Simulation summary

With r2SCAN with HSE06's shift, we obtain for Ga24Sb12Se64 glass a calculated Tauc gap of 1.644 eV and a refractive index at 1550 nm of 2.765.